Simulation summary

MnO6Y2Zn (C2/m), neutral zinc monovacancy (V_Zn), 40-atom supercell, elemental reference states; HSE06 (remark: doubtful: it includes the strain energy of another functional's geometry); formation energy: 6.93 eV
V5Se4 (I4/m), Sb substituting for V (12-fold site), 1 in 15; HSE06; density of states within about 0.4 eV of the Fermi level: 0.225 states/eV per atom